Calculated properties

CCrMo (P3m1, #156) / PET-OMat-S (machine-learned potential) / compression modulus 237 GPa
Ni3Ag3Ga2 (Pmmm, #47) / hybrid DFT (HSE06) / Debye temperature from elastic wave velocities 323.1 K
Ba6NiCu (P-31c, #163) / DFT (PBEsol) / single-crystal elastic constant C33 27.61 GPa / single-crystal elastic constant C44 7.55 GPa / Poisson's ratio (Voigt–Reuss–Hill average) 0.241 / longitudinal wave velocity of the polycrystalline aggregate 2.356 km s⁻¹ / transverse elastic wave velocity in the polycrystal 1.375 km s⁻¹ / Debye temperature from elastic wave velocities 126.9 K
MgIr2Sn2 (Pmmn, #59) / DFT (r2SCAN) / density of electronic states g(E) within roughly 0.2 eV on either side of the Fermi level 0.383 states/eV per atom
TlCrF6 (R-3, #148) / DFT-LDA / computed E_gap 0.2 eV
germanium carbide (GeC) (P6_3/mmc, #194), -2.4% uniaxial strain parallel to [0001] / hybrid DFT (HSE06) / computed minimum vertical band gap 1.037 eV
InSnCrF6 (P3, #143) / hybrid DFT (HSE06) / magnetization M 0.3 μB/atom
La2NiGa10 (I4/mmm, #139), +3% biaxial strain in (100), no Poisson relaxation / PET-OMAD-S (machine-learned potential) / strain energy 11.15 meV per atom / mean biaxial stress (tension positive) 2.914 GPa
C26H12Te8 (P-1) / mBEEF (remark: doubtful: it includes the strain energy of another functional's geometry) / enthalpy of formation 0.3 eV atom⁻¹
BaAgN (C2/c, #15), +1.2% uniaxial strain parallel to [010] / DFT (r2SCAN) / distance from barium to the furthest atom in its first coordination sphere 2.956 Å / average transverse strain -0.408 %
La2FeCuGe2 (P-6m2, #187) / DFT (r2SCAN) / density of electronic states g(E) within roughly 0.2 eV on either side of the Fermi level 0.403 states/eV per atom / degree of spin polarisation around E_F -70.58 % / max. atomic spin moment m_s 2.842 μ_B
tin selenide (SnSe) (P2_1/m, #11), -3% uniaxial strain parallel to [100] / rVV10 / electron effective mass 0.21 mₑ
Ag2CdSnSe2Te2 (Aem2, #39) / DFT (r2SCAN) / density of electronic states g(E) within roughly 0.4 eV on either side of the Fermi level 0.259 states/eV per atom / total-energy difference E − E(ordered Fmm2) 63.18 meV per atom
Ni4V2Ge5 (Ibam, #72) / DFT (r2SCAN) / lattice parameter a 6.981 Å / length of lattice vector b 16.99 Å / cell parameter along the c axis 5.050 Å / crystal density 7.758 g cm⁻³ / mean NN distance 2.398 Å / minimum first-shell distance around Ge 2.336 Å
Co2FeAl4 (I4mm, #107) / r2SCAN+rVV10 / magnetization M 0.5 μB/atom
CoAuAl (F-43m, #216) / PBEsol+DMFT (remark: not the ground state) / long-time d-shell moment in the paramagnet (maximum over sites) 1.297 μ_B / max. instantaneous d moment 1.741 μ_B / ratio of the quasiparticle effective mass to the band mass 3.488